Simulation summary

r²SCAN+D3(BJ) gives the (111) surface of fluorite-type H<sub>2</sub>Lu in Fm-3m (14.5-Å-thick slab) a work function φ of 2.87 eV.